Computed values

Crystal & Symmetry & System & Functional & Remark & Result \\
\hline
an adlayer of acac on Rh(100) & - & 1.82 nm² cell, acac: acetylacetonate & rev-vdW-DF2 & - & work function at a coverage of 2.2 per nm² 4.20 eV; average QTAIM (Bader) charge per adsorbate at 2.2 nm⁻² -0.79 e; work function at a coverage of 2.8 per nm² 4.17 eV; average QTAIM (Bader) charge per adsorbate at 2.8 nm⁻² -0.76 e; work function at a coverage of 3.3 per nm² 3.45 eV; average QTAIM (Bader) charge per adsorbate at 3.3 nm⁻² -0.68 e \\
Re & #194 & suspended 0.77 nm diameter [10-10]-oriented nanowire, periodic cell containing 15 atoms & RPBE on rescaled r2SCAN geometries & this method missed its lab check on elements' work functions & WF 4.10 eV \\
adlayer of PtCp on Si-terminated PtSi(011) (axes b < a < c) & - & in-plane cell area 1.58 nm² & rev-vdW-DF2 & a lone adsorbate has a lower form & work function at a coverage of 0.6 per nm² 4.28 eV; average QTAIM (Bader) charge per adsorbate at 0.6 nm⁻² -0.44 e \\
ScAl & Pm-3m & free-standing 1.08 nm diameter [100] nanowire, 16 atoms per repeat, as Al8Sc8 & RPBE on rescaled r2SCAN geometries & this method missed its lab check on elements' work functions & WF 3.44 eV \\
initially unpassivated gold (100) surface with iodine adsorbed to an areal density of 8.9 atoms/nm² & - & surface area of 1.34 nm² per cell & RPBE//r2SCAN+rVV10 & a rebuilt layer, which a real surface needn't reach; r2SCAN+rVV10 missed its lab check on level shifts & work function (WF) 5.67 eV; Φ(modified) − Φ(unmodified) 0.82 eV \\
TaP & I41md & free-standing 0.57 nm thick (001) film, 4 atomic layers, unlike faces with the top one Ta-terminated, with 9 Cl atoms/nm² adsorbed in an ordered layer on the top face & RPBE on rescaled r2SCAN geometries & this method missed its lab check on elements' work functions & average work function of the top and bottom surfaces 5.08 eV \\
initially unpassivated niobium (110) surface with oxygen adsorbed to an areal density of 19.6 atoms/nm² & - & surface area of 0.92 nm² per cell & r2SCAN+rVV10 & a rebuilt layer, which a real surface needn't reach; this method missed its lab check on level shifts & work function (WF) 4.48 eV; Φ(modified) − Φ(unmodified) -0.21 eV \\
initially unpassivated palladium (111) surface with bromine adsorbed to an areal density of 11.4 atoms/nm² & - & surface area of 0.79 nm² per cell & r2SCAN+rVV10 & a rebuilt layer, which a real surface needn't reach; its electronic state is in doubt; r2SCAN+rVV10's magnetism here may be an artefact; this method missed its lab check on level shifts & work function (WF) 5.70 eV; Φ(modified) − Φ(unmodified) 0.44 eV \\
Ni & #225 & isolated 1.84 nm thick (110) slab, 15-layer slab & RPBE on rescaled PBEsol geometries & this method missed its lab check on elements' work functions & WF 4.28 eV \\
CuAl2 & #140 & isolated 0.75 nm thick (101) slab, 12-atomic-layer slab, Al-terminated on both sides, unrelaxed spacing of 0.34 Å to the subsurface Cu layer, ordered N adlayer of 4.3 atoms/nm² on the top surface & PBEsol on rescaled r2SCAN geometries & this method missed its lab check on elements' work functions; partly reconstructed from the ideal cut & average work function of the top and bottom surfaces 4.36 eV \\
initially clean (100) surface of NbN after 5.2 N per nm² have each been replaced by 3 F & - & surface area of 0.78 nm² per cell & r2SCAN+rVV10 & a rebuilt layer, which a real surface needn't reach; the slab may be too thin & work function (WF) 5.93 eV; Φ(modified) − Φ(unmodified) 2.76 eV \\
OsAl & #221 & isolated 0.85 nm thick (110) slab, 4-layer slab & PBEsol on rescaled r2SCAN geometries & this method missed its lab check on elements' work functions & WF 4.95 eV \\